compound	symmetry	system	method	remark	result
Ag	Fm3̄m, #225	(Cᵢ–V_Ag) defect complex	LAK + defect scattering theory	-	Δρ_0/c in the dilute limit 10.7 μΩ cm per at.%
Al₃Ni	Pnma, #62	(Cᵢ–V_Al) defect complex, vacancy on the 4c Al site	RPBE + defect scattering theory	not checked against measurements	average residual resistivity per at.% over crystal directions, dilute limit 31.3 μΩ cm per at.%